DFT results

CoNbS4, sheet, +1% uniaxial strain along a shortest lattice vector by HSE06 hybrid DFT (remark: doubtful: the step to a band edge, which was taken from another method's bands, may not hold here) -> electron affinity χ 5.00 eV
Sc4HfZrO10 in Amm2, -1.5% biaxial strain in the (001) plane by MACE-MPA-0+D3(BJ) (machine-learned potential) -> energy relative to the unstrained structure 5.668 meV per atom, half-trace of the in-plane stress tensor (compression negative) -4.469 GPa
As₂Se₃ in C2/m, (100)-plane biaxial strain: -1% by PET-OMat-S+D3(BJ) (machine-learned potential) (remark: without LO-TO splitting) -> top zone-centre optical mode 248 cm-1
Sn₂Rb₂H₅Br in P4/mmm, pressurized to 1 GPa by DFT (PBE) -> V/N 21.3 A^3/atom
Al₂BN₃ in P3m1, pressurized to 4 GPa by vdW-DF-cx -> harmonic mean of the directional hole effective masses 0.819 m₀
Ca₂H₃NO₆ in P-62m by MACE-MPA-0 (machine-learned potential) (remark: doubtful: the cell is unstable against strain in DFT) -> C11 97.57 GPa, C12 60.04 GPa, C13 33.05 GPa, C33 111.6 GPa, C44 -27.03 GPa
Ni₂PdZrSi₄ in Pm by DFT (PBEsol) -> a 5.440 angstrom, lattice constant b 3.620 angstrom, cell length c 11.46 angstrom, volumetric mass density 6.330 g/cm3, avg. NN distance r_NN 2.366 angstrom, interaxial angle β in the conventional cell 96.61 °
ordered Ge₀.₂Si₀.₈ in C2/m by DFT (PBEsol) -> transverse acoustic velocity v_T in polycrystalline form 4.462 km/s, Debye temperature (elastic) 537.2 K
ordered CdSe₀.₅Te₀.₅ in P3m1, (0001)-plane biaxial strain: -1.5% by bond-order (force field) -> lowest Γ-point phonon frequency excluding acoustic modes (imaginary reported as negative) 55.12 cm-1
NbW₂GeSi₅ in I4mm by DFT (PBEsol) -> volumetric mass density 8.911 g/cm3, avg. NN distance r_NN 2.622 angstrom, a 3.231 angstrom, cell length c 24.04 angstrom, average distance from the Nb site to its 10 nearest neighbors 2.689 angstrom
V₂NiO₆, nanosheet, +0.5% in-plane biaxial strain by DFT (PBEsol) -> harmonic mean of the directional hole effective masses 2.556 m₀, largest on-site spin moment 1.453 μ_B, energy relative to the unstrained structure 0.013 meV per atom, average in-plane stress σ_2D (+ tensile, − compressive) 0.366 N/m
Sn₃TiBa₄O₁₂ in Im-3m by DFT (PBE) -> a 8.300 angstrom, volumetric mass density 6.653 g/cm3, avg. NN distance r_NN 2.227 angstrom
HgBe3S4 in P3m1 by PBE+D3(BJ) (remark: doubtful: it includes the strain energy of another functional's geometry) -> enthalpy of formation -0.80 eV per atom
WVS2Te2 in P3m1, +4.5% biaxial strain in the (0001) plane by r²SCAN+rVV10 (remark: doubtful: it includes the strain energy of another functional's geometry) -> energy relative to the unstrained structure 17.03 meV per atom
Al₃As₂Sb in P3m1 by DFT (PBE) (remark: without LO-TO splitting) -> top zone-centre optical mode 358 cm-1
SnVSe₄, nanosheet, uniaxially strained in-plane by +2%, normal to a shortest lattice vector, remaining dimensions unchanged by PET-OMat-S (machine-learned potential) -> energy relative to the unstrained structure 2.759 meV per atom, σ_2D (uniaxial, tensile positive) 1.085 N/m